DFT results

Ni5Cu3Al4 (P3m1), at 10 GPa
functional: DFT-PBEsol
volumetric strain: -5.029 %

NaInTe2 (I4/mcm), at 0.5 GPa
functional: DFT-r2SCAN
volumetric strain: -2.204 %